Calculated properties

According to r2SCAN+rVV10, Ba<sub>2</sub>AuSb in Fm-3m has a m<sub>e</sub>* of 0.20 mₑ.
At the r2SCAN+U level, rhombohedral La<sub>2</sub>NiMnO<sub>6</sub> in R-3 shows a m<sub>e</sub>* of 1.29 mₑ.